Calculated properties

Calculations on NbSn2InO6 in P4/mmm, No. 123 (at the lattice parameters of InPb2NbO6) with DFT (PBEsol) (remark: doubtful) yield a hole effective mass m_h* harmonically averaged over directions of 0.666 mₑ.
Calculations on SnGeSi2O8 in P3m1, No. 156 with r2SCAN meta-GGA yield a hole effective mass m_h* harmonically averaged over directions of 2.195 mₑ.
Calculations on SnTiSr2O6 in I4/m, No. 87 (at the lattice parameters of Sr2HfSnO6) with DFT (PBEsol) (remark: doubtful) yield a hole effective mass m_h* harmonically averaged over directions of 1.705 mₑ.
Calculations on TiLi4O4 in Cmcm, No. 63 with PBE+U (remark: doubtful) yield a hole effective mass m_h* harmonically averaged over directions of 2.041 mₑ.
Calculations on ordered Si0.5Ge0.5 in P21/m, No. 11 with GFN1-xTB (tight binding) yield a hole effective mass m_h* harmonically averaged over directions of 0.172 mₑ.
With r2SCAN meta-GGA, we obtain for VK3O4 in I-42m, No. 121 (remark: doubtful) a hole effective mass m_h* harmonically averaged over directions of 5.603 mₑ.
Calculations on Si2N2O in Cmc21, No. 36 (-1% strain applied along the [100] axis) with SCAN yield a hole effective mass m_h* harmonically averaged over directions of 2.574 mₑ.
Calculations on ZrCe2O6 in Immm, No. 71 with DFT (PBE) (remark: doubtful) yield a hole effective mass m_h* harmonically averaged over directions of 1.571 mₑ.
Calculations on Zn2Ca2S3Se in P3m1, No. 156 with DFT (PBE) yield a hole effective mass m_h* harmonically averaged over directions of 0.481 mₑ, a Hill-averaged shear modulus G_H of 6.06 GPa, a VRH Young's modulus of 17.42 GPa, a C11 of 62.89 GPa and a C12 of 34.66 GPa.
With r2SCAN meta-GGA, we obtain for ordered Hf0.5Ti0.5O2 in Pmmm, No. 47 (-1.2% strain applied along the [100] axis) a hole effective mass m_h* harmonically averaged over directions of 2.283 mₑ, an elastic strain energy of 2.155 meV per atom and a uniaxial stress σ (positive in tension) of -4.887 GPa.
Calculations on AlGa5P6 in C222, No. 21 ((001) biaxial strain, ε = -1.2%) with GLLB-SC yield a hole effective mass m_h* harmonically averaged over directions of 0.277 mₑ.
Calculations on LiAlO2 in R-3m with r2SCAN meta-GGA (remark: doubtful) yield a hole effective mass m_h* harmonically averaged over directions of 1.292 mₑ.
Calculations on ordered Ge0.5Si0.5O2 in F-43m, No. 216 with r2SCAN meta-GGA (remark: doubtful) yield a hole effective mass m_h* harmonically averaged over directions of 1.705 mₑ.
With WC, we obtain for HfSrO3 in R3m, No. 160 (remark: doubtful) a hole effective mass m_h* harmonically averaged over directions of 1.209 mₑ.
Calculations on PbZr3O4H6 in Fm-3m (at 12 GPa) with DFT (PBEsol) yield a hole effective mass m_h* harmonically averaged over directions of 1.014 mₑ.
Calculations on beta-PbO (under +4.5% shear between [001] and [100]) with PBE+D3(BJ) (remark: doubtful) yield a hole effective mass m_h* harmonically averaged over directions of 2.389 mₑ.
With DFT (PBE), we obtain for ScGa2AlN4 in P3m1 a hole effective mass m_h* harmonically averaged over directions of 0.780 mₑ.
With r2SCAN meta-GGA, we obtain for TaLaO4 in P-4m2, No. 115 (at the lattice parameters of LuTaO4) a hole effective mass m_h* harmonically averaged over directions of 1.081 mₑ.
Calculations on LiNbO3-type TiMgO3 in R3c, No. 161 with DFT (PBE) (remark: doubtful) yield a hole effective mass m_h* harmonically averaged over directions of 1.905 mₑ.
With DFT (PBEsol), we obtain for SiZr2TiO8 in I-4, No. 82 (remark: doubtful) a hole effective mass m_h* harmonically averaged over directions of 2.304 mₑ.
Calculations on Cs2SiSe3 in C2/m, No. 12 (under +5.4% shear between [001] and [010]) with PBE+D3(BJ) yield a hole effective mass m_h* harmonically averaged over directions of 1.490 mₑ.
With vdW-DF, we obtain for Zr2N2O in I4/mmm (remark: doubtful) a hole effective mass m_h* harmonically averaged over directions of 0.684 mₑ.
With GFN1-xTB (tight binding), we obtain for AlB3N3P in Imm2, No. 44 (at 6 GPa) a hole effective mass m_h* harmonically averaged over directions of 1.013 mₑ.
Calculations on Zr2HfO6 in P-3m1, No. 164 with DFT (PBE) yield a hole effective mass m_h* harmonically averaged over directions of 0.717 mₑ.